First-principles data

formula & case & method & remark & result \\
\hline
regular C-C bond with an added S atom near the SiO2/polar-face 4H-SiC interface (model 4) & d = 1.1 Å into 4H-SiC, interface 1: SiO2/Si-face 4H-SiC(0001) & hybrid DFT (HSE06) & one site in one model; the defect moves or rebonds away from this site; not checked against measurements & passivation reaction energy (negative if exothermic) exchanging atoms with orthorhombic S8 (Fermi level at mid-gap of 4H-SiC) 1.42 eV; passivation reaction energy (negative if exothermic) from H2S, releasing H2 (Fermi level at mid-gap of 4H-SiC) 1.85 eV \\
vacancy on an As site with S incorporated, near the interface of Al2O3 on In0.5Ga0.5As(001) with As termination & 1.1 Å beneath the top (001) surface of In0.5Ga0.5As, As-terminated, in contact with Al2O3, interface 1 & HISS & one site in one model; not checked against measurements & passivation reaction energy (negative if exothermic) exchanging atoms with orthorhombic S8 (Fermi level at mid-gap of In0.5Ga0.5As) -2.66 eV; passivation reaction energy (negative if exothermic) from H2S, releasing H2 (Fermi level at mid-gap of In0.5Ga0.5As) -2.16 eV \\
V_O with added S near the a-HfO2/a-In2O3 interface & a-HfO2 side of interface 1, d = 5.4 Å & hybrid DFT (HSE06) & one site in one model; a nearby site is lower; a lower state of another sort isn't counted; a lower structure may be missing; the defect moves or rebonds away from this site; includes a wider rearrangement of the stack; an unsure charge correction; its depth differs with its charge; not checked against measurements & reaction energy for defect passivation referenced to orthorhombic S8 (negative for exothermic), Fermi level at gap centre of amorphous In2O3 -4.97 eV; ΔE for passivation by H2S with H2 released, negative if exothermic, E_F at mid-gap of a-In2O3 -4.54 eV \\